Computed values

At the r²SCAN+rVV10 with HSE06 band edges level, the L10 NbIr (100)/tetragonal BiOF (001) interface (remark: this method failed a lab check: a barrier's change between two metals on one substrate) shows an electron barrier height of 2.14 eV.